Pd4Ag3 (I4/mmm), (001) surface, 14.0 Å film
functional: r²SCAN+D3(BJ)-ATM
calculated electronic band gap: 0.0 eV

ZrIr2Pt (P4/mmm), neutral Ir vacancy, 32-atom cell
functional: DFT-PBEsol
DOS near E<sub>F</sub> (about ±0.4 eV): 0.581 states/eV per atom

TiGeO<sub>4</sub> (Pmmm, No. 47), N<sub>O</sub> center (next to 3 Ge), doped with 12.5% nitrogen
functional: DFT-HSE06
a-axis length: 2.919 Å
lattice parameter b: 6.414 Å
cell parameter along the c axis: 6.394 Å
mean dopant-site bond length (CN = 3): 1.952 Å
volume change per atom: 1.653 %

Zr<sub>2</sub>Nb<sub>2</sub>WC<sub>5</sub> (Cm, No. 8)
functional: DFT (LDA)
DOS near E<sub>F</sub> (about ±0.4 eV): 0.313 states/eV per atom

YSc2Sb3, (100) film, about 8 Å thick ({110} on the underlying cubic axes)
functional: HISS
DOS near E<sub>F</sub> (about ±0.2 eV): 0.087 states/eV per atom

3C-SiC, Mn<sub>Si</sub> center, 1 out of 16
functional: DFT-r2SCAN
cell spin magnetic moment: 3 Bohr magnetons
largest on-site spin moment: 2.783 Bohr magnetons

FePdP (P4/nmm, No. 129), (100) surface plane, film 9.0 angstroms in thickness
functional: DFT-r2SCAN
net magnetization: 0.7 μ_B/atom

TiNb<sub>2</sub>WC<sub>2</sub> (Pm, No. 6), neutral Ti<sub>i</sub> center, pure-element reservoirs, 24-atom supercell
functional: rev-vdW-DF2
remark: doubtful: it includes the strain energy of another functional's geometry
defect formation enthalpy ΔH<sub>f</sub>: 4.9 eV

Rh7In (Fm-3m), Ag substituting for In, 1 in 4
functional: DFT-PBEsol
substitutional energy: 1.7 eV

YAgSe<sub>2</sub> (P-42<sub>1</sub>m, No. 113), (100) surface plane, film 9.9 angstroms in thickness
functional: TASK
electron affinity (EA): 3.7 eV

V<sub>4</sub>N<sub>3</sub> (I4/mmm, No. 139), (100) surface plane, film 6.1 angstroms in thickness
functional: HISS
remark: doubtful: it includes the strain energy of another functional's geometry
surface energy γ: 1.7 J m-2

Ni<sub>2</sub>AuGa, (100) surface slab, thickness ≈ 9 Å, indices referred to the ordered cell, Pd substituted for the outermost Ni
functional: DFT-PBEsol
DOS near E<sub>F</sub> (about ±0.2 eV): 0.492 states/eV per atom

CsCdTlCl<sub>6</sub> (P312, No. 149), (11-20) surface plane, film 13.6 angstroms in thickness
functional: HISS
electron affinity (EA): 4.8 eV

RhCoZnGa (F-43m, No. 216), neutral Ga<sub>Rh</sub> center, pure-element reservoirs, 32-atom supercell
functional: DFT-PBEsol
remark: doubtful
defect formation enthalpy ΔH<sub>f</sub>: 1.4 eV

SrPdAl<sub>3</sub> (I4mm, No. 107)
functional: MACE-MPA-0 (machine-learned potential)
remark: without LO-TO splitting
highest Γ-point phonon frequency: 262 cm⁻¹

Mg<sub>3</sub>MoO<sub>6</sub> (R3, No. 146), Sb<sub>Mg</sub> center (site 1 of 3), 1 out of 21
functional: DFT-PBEsol
remark: doubtful: the cell isn't fully relaxed
calculated widest gap in the density of states around E<sub>F</sub>: 2.537 eV
calculated HOMO-LUMO gap: 0.000 eV